Cu2 Hg1 S1 Si1 Te3 in Cm, at 300 K
functional: r2SCAN+rVV10
heat-carrier mean free path (median): 22 nm
median velocity of the phonons responsible for heat conduction: 1.6 km s⁻¹
κ-weighted median phonon relaxation time: 14 ps

Ba1 O4 Sn3 in P-62c, at 600 K
functional: r²SCAN
heat-carrier mean free path (median): 18 nm
median velocity of the phonons responsible for heat conduction: 2.1 km s⁻¹
κ-weighted median phonon relaxation time: 8.9 ps